HSE06-D3(BJ)//r2SCAN+rVV10 run on 5-coordinate surface site on α-AlF3(01-12), reaction Al(CH3COO)2* + F* + CH3COOH(g) → Al(CH3COO)3* + HF(g) at a top Al atom (originally bonded to 5 F), 1.92 nm² cell (remark: not checked against measurements; a state may be metastable) finished: reaction energy of the ligand's uptake = 0.72 eV